First-principles data

the gas-phase dissociative electron attachment e⁻ + W(vinyl)F5 → WF5⁻ + C2H3 was studied in ωB97M-V//ωB97X-D3(BJ) (remark: not checked against measurements), where its Eth (thermochemical, 0 K) equals -0.06 eV.
Within r²SCAN+rVV10, the tetragonal (P42/nmc) phase of Hf0.5Zr0.5O2 doped with Ni on 9.38% of cation sites, with 4.69% of the O sites vacant for charge compensation (unstressed, disorder represented by a single Zr15Hf14Ni3O61 quasirandom cell) (remark: not checked against measurements; the tetragonal cell is distorted, and is tetragonal only on average) is found to have a tr(ε∞)/3 of 4.90.
a free pair of neutral helium and magnesium atoms (lowest state found, E(AB) − E(A) − E(B)) was studied in scalar-relativistic PBE0 (remark: not checked against measurements), where its interatomic potential energy U(r) at r = 1.2 Å equals 5.059 eV, its interatomic potential energy U(r) at r = 1.3 Å equals 3.611 eV, its interatomic potential energy U(r) at r = 1.4 Å equals 2.669 eV, its interatomic potential energy U(r) at r = 1.5 Å equals 2.036 eV, its interatomic potential energy U(r) at r = 1.6 Å equals 1.595 eV and its interatomic potential energy U(r) at r = 1.8 Å equals 1.029 eV.
Within r²SCAN, an In atom (bonded to 6 O; 3.89 Å from the defect) at an O vacancy (charge 0; the missing O was bonded to 2 In and 2 Zn; nearest metals Zn at 1.7 Å, In at 2.0 Å, In at 2.1 Å, Zn at 2.4 Å and In at 3.2 Å) in a-In–Ga–Zn–O with cation ratio In:Ga:Zn = 1:1:2 (remark: not checked against measurements; a learned potential made the glass; with the core hole its sign may differ) is found to have an initial-state ΔBE(In 1s) vs. the In mean in the defect-free film of 0.44 eV and an initial-state In 1s core-level binding energy shift relative to the same atom in the defect-free structure of 0.14 eV.